First-principles data

When Ni2In-type CaH2 (P6_3/mmc, no. 194) (input structure in space group P63/mmc) is calculated with HSE12 (remark: doubtful: it includes the strain energy of another functional's geometry), the ΔE (vs. Pnma phase) is 62.87 meV per atom.
We ran vdW-DF3-opt2 on tetragonal AgTlTe (P4/nmm, no. 129) (remark: doubtful: it includes the strain energy of another functional's geometry) and found that its ΔE (vs. Pnma phase) is 15.81 meV per atom.
When fluorite-type SnO2 is calculated with DFT (PBEsol), the ΔE (vs. Pnma phase) is 92.87 meV per atom.
When hexagonal TiPtSi (P-62m, no. 189) is calculated with vdW-DF-cx (remark: doubtful: it includes the strain energy of another functional's geometry), the ΔE (vs. Pnma phase) is 44.71 meV per atom.